Calculated properties

At the DFT-HSE06 level, NbNiGe(001) surface in I4/mmm (12.9 Å film) shows a density of electronic states g(E) within roughly 0.2 eV on either side of the Fermi level of 0.487 states/eV per atom.
At the DFT-PBEsol level, Lu2ScHfN4 in Cmmm shows a density of electronic states g(E) within roughly 0.4 eV on either side of the Fermi level of 0.152 states/eV per atom and a ΔE_mix vs. Cmmm Sc3HfN4 and Cmmm Lu3HfN4 of 27.40 meV per atom.